Calculated properties

Fe₂(SO₄)₂(OH)₂·7H₂O in No. 1 | derived from the RPA on the spins' coupling (on r2SCAN+U's orbitals) | EFM − E_AFM for the lowest antiparallel configuration (RPA): 43 meV per magnetic atom
intermetallic Cr₂SnBi₄ in No. 164 | r2SCAN+rVV10 | largest atomic magnetic moment: 2.98 μ_B | magnetization: 0.00 T | unsigned degree of spin polarisation at EF: 0.00 %
silver gallium tin oxide AgGaSnO₂ in No. 1 | r2SCAN+rVV10 | volume per atom: 14.3 A^3/atom
scandium rhodium phosphide ScRhP in No. 62 | r2SCAN | net magnetic moment μ: 0.00 μB per atom
hafnium aluminum silicide HfAl₃Si in No. 51 | r2SCAN | volume per atom: 16.2 A^3/atom
LiMnC in P4/nmm | r2SCAN | crystallographic density Dx: 3.74 g cm⁻³ | energy above the convex hull of competing phases: 90 meV atom⁻¹ | cohesive energy: 4.14 eV/atom | DOS at EF: 0.11 per eV per atom
copper zinc oxide Cu₂ZnO₄ in No. 13 | HSE06 | calculated bandgap: 1.65 eV
rubidium ruthenium oxide Rb₂RuO₄ in No. 62 | HSE06 | calculated bandgap: 2.69 eV
nickel iron oxide Ni₇Fe₂₂O₄₀ in No. 2 | r2SCAN+U | energy above the convex hull of competing phases: 11 meV atom⁻¹
lithium cobalt rhodium fluoride LiCoRh₂F₁₂ in No. 148 | r2SCAN+U+rVV10 | shear elastic modulus: 27 GPa | Young's modulus: 66 GPa
BaB₂C₄ in No. 174 | r2SCAN | formation energy: -0.25 eV/atom
TiV2Co9 in P-3m1 | r2SCAN | crystallographic density Dx: 8.49 g cm⁻³ | energy above the convex hull of competing phases: 41 meV atom⁻¹ | cohesive energy: 4.79 eV/atom | DOS at EF: 0.78 per eV per atom
copper nickel oxide CuNiO₂ in No. 12 | r2SCAN+U | crystallographic density Dx: 6.65 g cm⁻³ | energy above the convex hull of competing phases: 31 meV atom⁻¹
Th3P4-type Th₃As₄ (611) | r2SCAN+rVV10 (remark: may be polar) | surface energy σ: 1.43 J/m2
aluminum vanadium oxide Al₂V₃O₆ in No. 12, (110)-oriented surface | r2SCAN+U | surface energy σ: 1.59 J/m2
Mn₆As₂Te₃ in No. 67 | HSE06 | calculated lowest direct bandgap: 1.68 eV
Ni₂MnFeH₂Te₂O₁₂ in No. 4 | r2SCAN+U | incompressibility: 153 GPa
GdCu3O3 in P-4 | r2SCAN | crystallographic density Dx: 6.78 g cm⁻³ | energy above the convex hull of competing phases: 72 meV atom⁻¹ | cohesive energy: 5.05 eV/atom
Co₂CrSi Heusler alloy, j: 0.35, double counting: fixed, bands: pbesol, kelvin: 600 | PBEsol+DMFT at 600 K with J = 0.35 eV and a fixed double counting | relative DMFT spectral weight of the magnetic ions at the poorer gap edge (taken as 0 for no gap or a gap set by a wide band): 0.00 %
cesium titanium oxide Cs₂₃Ti₁₂O₃₅ in No. 1 | r2SCAN+U | incompressibility: 28 GPa
MnCH₃PO₃·H₂O in No. 62 | HSE06 | calculated bandgap: 5.14 eV
LiSbF6 in R-3, (01-12) surface | r2SCAN | E_vac − E_VBM: 10.88 eV
palladium scandium aluminum telluride PdScAlTe₅ in No. 156 | r2SCAN+rVV10 | crystallographic density Dx: 5.93 g cm⁻³ | energy above the convex hull of competing phases: 25 meV atom⁻¹ | cohesive energy: 3.84 eV/atom | DOS at EF: 0.28 per eV per atom
Cu₂CoSbO₅ in No. 8 | r2SCAN+U+rVV10 | volume per atom: 11.7 A^3/atom